DFT results

crystal  space group  theory  volume [Å³ per atom]
Hf₂Ti₄N₅ (hafnium titanium nitride)  C2/m  DFT-r2SCAN  11.1
Ca2 Li4 Mg1 N6 Si2  C2/m  HSEsol  10.4